Simulation summary

## gaseous Si(OH)4
PBE0-D3(BJ) results
d(Si-O), centre to ligand: 1.631 angstrom
IAO partial charge of the central Si atom: 1.85 e
q(Si) of the central atom from Bader analysis: 3.28 e

## intermediate in the aqueous cleavage of the Si-O bond of Si(OH)3-OSiH3 (a cluster model of SiO2) by water, 2 further explicit waters, in pure water, associative path; at this point: adduct
B3LYP-D4/C-PCM results
interatomic distance r(Si-O) for the bond to the departing group: 1.698 angstrom

## TS2 for Si–O bond cleavage in SiF3-OSi(OH)3 (SiO2 cluster model) by aqueous NH2O⁻, 3 further explicit waters, etchant at 1 mol/L, associative path; at this point: Si-O forms
B3LYP-D4/C-PCM results
interatomic distance r(Si-O) for the bond to the departing group: 1.658 angstrom
absolute value of the imaginary frequency: 68 cm^-1
silicon–oxygen separation along the forming bond: 2.959 angstrom
forming bond–leaving group bond angle: 174 deg

## second transition state in the aqueous cleavage of the Si-O bond of Si(OPO(OH)2)(OSiH3)2-OSiH3 (a cluster model of SiO2) by H3PO4, 3 further explicit waters, etchant at 1 mol/L, associative path; at this point: H transfer
B3LYP-D4/C-PCM results
interatomic distance r(Si-O) for the bond to the departing group: 1.659 angstrom
absolute value of the imaginary frequency: 534 cm^-1

## first intermediate in the aqueous cleavage of the Si-O bond of Si(OSi(OH)3)(OH)2-OSi(OH)3 (a cluster model of SiO2) by water, 3 further explicit waters, in pure water, associative path; at this point: adduct
B3LYP-D4/C-PCM results
interatomic distance r(Si-O) for the bond to the departing group: 1.677 angstrom

## third transition state in the aqueous cleavage of the Si-O bond of SiF3-OAs(OH)2 (a cluster model of arsenic-doped oxide) by water (helped by H3PO4), 3 further explicit waters, etchant at 1 mol/L, associative path; at this point: H transfer
B3LYP-D4/C-PCM results
interatomic distance r(Si-O) for the bond to the departing group: 1.778 angstrom
absolute value of the imaginary frequency: 637 cm^-1

## aqueous species Si(OH)3–OGa(OH)2(H2O), reactant, before attack at the bond written as a dash
B3LYP-D4/C-PCM results
interatomic distance r(Si-O) for the bond to the departing group: 1.601 angstrom

## second transition state in the aqueous cleavage of the Si-O bond of Si(OCH3)2(CH2CH2CH3)-OCH3 by OH⁻, 3 further explicit waters, etchant at 1 mol/L, associative path; at this point: Si-O breaks and H transfer
B3LYP-D4/C-PCM results
interatomic distance r(Si-O) for the bond to the departing group: 2.415 angstrom
absolute value of the imaginary frequency: 147 cm^-1

## the fourth transition state in the aqueous cleavage of the Si-O bond of Si(OH)2-O in the ring Si(OH)2O(Si(OH)2O)3 (a cluster model of SiO2) by water, 3 further explicit waters, in pure water, associative path; at this point: Si-O breaks
B3LYP-D4/C-PCM results
interatomic distance r(Si-O) for the bond to the departing group: 2.198 angstrom
absolute value of the imaginary frequency: 87 cm^-1

## the third transition state in the aqueous cleavage of the Si-O bond of Si(OH)3-OGe(OH)3 (a cluster model of SiGe's oxide) by HF2⁻, 3 further explicit waters, etchant at 1 mol/L, associative path; at this point: Si-O breaks
B3LYP-D4/C-PCM results
interatomic distance r(Si-O) for the bond to the departing group: 2.189 angstrom
absolute value of the imaginary frequency: 110 cm^-1

## first intermediate in the aqueous cleavage of the Si-O bond of Si(NHSiH3)(OSiH3)(OH)-OSiH3 (a cluster model of silicon oxynitride) by HF2⁻, 3 further explicit waters, etchant at 1 mol/L, associative path; at this point: adduct
B3LYP-D4/C-PCM results
interatomic distance r(Si-O) for the bond to the departing group: 1.790 angstrom
interatomic distance between Si and F in the new bond: 1.736 angstrom
bond angle between the newly attached and departing groups: 179 deg

## the second intermediate in the aqueous cleavage of the Si-O bond of SiH(OSiH3)2-OSiH3 (a cluster model of hydrogen silsesquioxane) by water, 3 further explicit waters, in pure water, associative path; at this point: adduct
B3LYP-D4/C-PCM results
interatomic distance r(Si-O) for the bond to the departing group: 1.818 angstrom

## the third transition state in the aqueous cleavage of the Si-O bond of Si(OH)3-OSi(OH)3 (a cluster model of SiO2) by H3PO4, 3 further explicit waters, etchant at 1 mol/L, associative path; at this point: Si-O breaks
B3LYP-D4/C-PCM results
interatomic distance r(Si-O) for the bond to the departing group: 2.199 angstrom
absolute value of the imaginary frequency: 100 cm^-1

## first transition state in the aqueous cleavage of the Si-O bond of Si(OH)3-OH by HF2⁻, no further explicit waters, etchant at 1 mol/L, associative path; at this point: Si-F forms
B3LYP-D4/C-PCM results
interatomic distance r(Si-O) for the bond to the departing group: 1.657 angstrom
absolute value of the imaginary frequency: 171 cm^-1
silicon–fluorine separation along the forming bond: 2.183 angstrom
forming bond–leaving group bond angle: 81 deg

## TS2 for Si–O bond cleavage in Si(OH)2F-OSiH3 (SiO2 cluster model) by aqueous H2F3⁻, 3 further explicit waters, etchant at 1 mol/L, associative path; at this point: Si-O breaks and 2 H transfers
B3LYP-D4/C-PCM results
interatomic distance r(Si-O) for the bond to the departing group: 2.214 angstrom
absolute value of the imaginary frequency: 152 cm^-1

## second transition state in the aqueous cleavage of the Si-O bond of SiF3-OSiH3 (a cluster model of SiO2) by two HF, 3 further explicit waters, etchant at 1 mol/L, its parts already together, associative path; at this point: Si-F forms and 2 H transfers
B3LYP-D4/C-PCM results
interatomic distance r(Si-O) for the bond to the departing group: 1.762 angstrom
absolute value of the imaginary frequency: 176 cm^-1
silicon–fluorine separation along the forming bond: 1.985 angstrom
forming bond–leaving group bond angle: 86 deg